Simulation summary

Compound & Symmetry & Case & Theory & Result \\
\hline
cubic Hg$_{3}$La$_{3}$Sb$_{4}$ & No. 220 & - & r2SCAN & formation energy -0.7 eV/atom \\
Fe2Co2Pd4As3P & Fmm2 & +1.2% shear strain between [010] and [001] & HSE06 & density of states within about 0.4 eV of the Fermi level 0.397 states/eV per atom; energy relative to the unstrained cell 0.242 meV/atom; shear stress 0.473 GPa \\
hexagonal CoGeMn & No. 194 & -0.75% uniaxial strain along [11-20] & HISS & theoretical band gap 0.0 eV \\
RbUO3Cl & P21/m & +1% uniaxial strain along [100] & PBEsol+SOC & energy relative to the unstrained cell 0.283 meV/atom; uniaxial stress, positive in tension 0.448 GPa \\